Calculated properties

[LAK on r2SCAN geometries] amorphous phase of InGaZnO4 (3 K/ps quench), O atom (bonded to 1 Ga and 3 Zn; 3.93 Å from the defect) at interstitial H (charge +1; as a hydroxyl; nearest metals Ga at 2.3 Å, Ga at 2.6 Å, In at 2.8 Å, In at 3.1 Å and In at 3.1 Å) (remark: such values missed their lab check; a learned potential made the glass): ¹⁷O QCC (C_Q) = -3.03 MHz
[DFT-r2SCAN] amorphous In-Zn oxide (In:Zn = 1:3), O atom (bonded to 1 In and 3 Zn; 3.20 Å from the defect) at interstitial H (charge -1; as H on metal; nearest metals Zn at 1.6 Å, Zn at 1.8 Å, In at 2.2 Å, Zn at 2.6 Å and Zn at 3.4 Å) (remark: such values missed their lab check; a learned potential made the glass; usually not the lowest form at this charge; includes a lasting rearrangement of the glass; the sign means little, as η is near 1): ¹⁷O QCC (C_Q) = 1.94 MHz, electric field gradient asymmetry parameter = 1